compound	case	method	distance between H and its nearest neighbor S in the +1 charge state [Å]	distance between H and its nearest neighbor S in the 0 charge state [Å]	distance between H and its nearest neighbor S in the -1 charge state [Å]
3R-moly disulfide	interstitial H atom (H_i)	DD-RSH-CAM	1.36	1.38	1.41